Computed values

ordered Si0.25Ge0.75O2 in P1 / r2SCAN+D3(BJ)-ATM (remark: doubtful: it includes the strain energy of another functional's geometry) / formation energy referenced to the C2 phases of GeO2 and SiO2 6.407 meV/atom